First-principles data

Within PBE+D3(BJ), MoTe2 (space group P21/m) (+4.5% biaxial strain in the (001) plane, other dimensions held) (remark: doubtful) is found to have a strain energy of 51.17 meV atom⁻¹. monoclinic ordered Sn0.25Ge0.25Si0.5O2 (space group Pm) ((001) in-plane biaxial strain of +0.75%) was studied in rigid-ion Morse (force field), where its strain energy equals 1.465 meV atom⁻¹ and its mean in-plane stress σ_∥ (positive = tensile) equals 3.273 GPa. rhombohedral tribarium tungstate (space group R-3) ((0001) in-plane biaxial strain of -0.8%) was studied in CHGNet 0.3.0 (machine-learned potential), where its strain energy equals 0.643 meV atom⁻¹ and its mean in-plane stress σ_∥ (positive = tensile) equals -0.666 GPa. Within GFN1-xTB (tight binding), monoclinic ordered Ge0.625Si0.375 (space group Cm) ((001) in-plane biaxial strain of +1%) is found to have a strain energy of 1.821 meV atom⁻¹ and a mean in-plane stress σ_∥ (positive = tensile) of 1.228 GPa. Within PBE, orthorhombic AlIn2AsSb2 (space group Imm2) ((001) in-plane biaxial strain of -3%) (remark: doubtful) is found to have a strain energy of 12.66 meV atom⁻¹. Within PET-OMAD-S (machine-learned potential), cubic ordered BaHf0.25Zr0.75O3 (space group Im-3m) ((001) in-plane biaxial strain of +2%) is found to have a strain energy of 11.83 meV atom⁻¹ and a mean in-plane stress σ_∥ (positive = tensile) of 6.236 GPa. Within GFN1-xTB (tight binding), rhombohedral AlGa5N6 (space group R3) (-1.6% axial strain in the [0001] direction) is found to have a strain energy of 1.851 meV atom⁻¹ and a uniaxial stress (+ tensile, − compressive) of -2.901 GPa. Within PET-MAD-S 1.6 (machine-learned potential), orthorhombic W2Ta2C3N (space group Fmm2) ((001) in-plane biaxial strain of -1.5%) is found to have a strain energy of 9.476 meV atom⁻¹ and a mean in-plane stress σ_∥ (positive = tensile) of -9.678 GPa. tetragonal ordered NaMnAs0.5Sb0.5 (space group P4mm) ((001) in-plane biaxial strain of -2.25%) was studied in PET-OMat-S (machine-learned potential) (remark: doubtful: it relaxed to a cell whose proportions differ from the given one's by over 8%), where its strain energy equals 4.334 meV atom⁻¹ and its mean in-plane stress σ_∥ (positive = tensile) equals -1.457 GPa. Within PBE, monoclinic ordered Sn0.5Si0.5O2 (space group C2) (-2% axial strain in the [100] direction) is found to have a strain energy of 1.152 meV atom⁻¹ and a uniaxial stress (+ tensile, − compressive) of -0.700 GPa. Within GFN1-xTB (tight binding), rhombohedral ordered In0.75Ga0.25P (space group R3m) ((0001) in-plane biaxial strain of -1.6%) is found to have a strain energy of 5.243 meV atom⁻¹ and a mean in-plane stress σ_∥ (positive = tensile) of -2.083 GPa. Within PBEsol, monoclinic GaScYN3 (space group Cm) ((001) in-plane biaxial strain of +1.5%) is found to have a strain energy of 5.675 meV atom⁻¹ and a mean in-plane stress σ_∥ (positive = tensile) of 5.097 GPa.